Calculated properties

SnTiS4 (P-3m1, No. 164) / PET-OMat-S (machine-learned potential) (remark: doubtful: it includes the strain energy of another functional's geometry) / enthalpy of formation -0.79 eV/atom
Ge3Si11 (R3m, No. 160) / DFT (PBEsol) / V/N 20.6 A^3/atom